Computed values

Formula & Space group & Method & ΔH_f [eV per atom] \\
\hline
Ce4Pt3GeIn2 & Amm2 & DFT-r2SCAN & -1.0 \\
BaSrLaNbO6 & Cm & SevenNet-0 (machine-learned potential) & -3.0 \\
P8S9 & R-3m & r2SCAN+D3(BJ) & 0.0 \\
Pd7Ge & Fm-3m & PET-OMat-S (machine-learned potential) & -0.2 \\
CrIr2Ni9 & P4/mmm & DFT-PBEsol & 0.0 \\
SrBiFeNbO6 & R3 & DFT-HSE06 & -2.2 \\
Mn5Al2C3 & R-3m & DFT-PBEsol & -0.2 \\
VCu2 & Immm & DFT-r2SCAN & 0.1 \\